Simulation summary

optB88-vdW//rev-vdW-DF2 predicts that the decomposition of adsorbed SiH2N(C(CH3)(NCH3))(CH3) to adsorbed N,N'-dimethylacetamidinate and adsorbed SiH2 over Si-terminated NiSi2(111) (Me-amd: N,N'-dimethylacetamidinate) (remark: not checked against measurements) has a reaction energy with each species adsorbed separately of 0.12 eV. r2SCAN+rVV10 predicts that Lu-substituted wurtzite GaN (16.7% cation-site substitution) ((0001) film, in-plane biaxial strain 0%, a single quasi-random Ga40Lu8N48 configuration) (remark: not checked against measurements) has a lattice parameter a of 3.265 angstrom and a lattice parameter c of 5.229 angstrom. transition-state theory on optB88-vdW//r2SCAN+rVV10 predicts that the reaction HfCl4 → HfCl3* + Cl* at a full inhibitor layer of aniline (bound by aniline → C6H6N* + ½ H2; 3.9 per nm²) on Cu(100) (clean surface) (surface cell area 1.01 nm², p = 10 Pa) (remark: not checked against measurements; the inhibitors move aside, over an unknown barrier; the product can fall back, so it assumes a further step that takes 1 s; the top may be a constrained point on the way into the layer; with estimated vibrations) has a log10 of the net rate per site in s⁻¹ at 150 °C, ignoring competing reactions of -5.4, a log10 of the net rate per site in s⁻¹ at 250 °C, ignoring competing reactions of -6.7 and a log10 of the net rate per site in s⁻¹ at 350 °C, ignoring competing reactions of -7.5. r2SCAN predicts that the 10 O atoms (those within 4 Å of the defect) at an O vacancy (charge 0; the missing O was bonded to 1 Ga and 2 Zn; nearest metals Ga at 1.5 Å, Zn at 1.5 Å, Zn at 2.2 Å, Ga at 3.2 Å and Ga at 3.6 Å) in InGaZnO4 (amorphous) (remark: not checked against measurements; a learned potential made the glass) has an average initial-state O 1s BE shift vs. the same atoms in the defect-free cell of 0.07 eV.